Simulation summary

HSE06 predicts that NpSe2S (space group P21/m) has a calculated direct gap E$_g$^dir of 1.33 eV.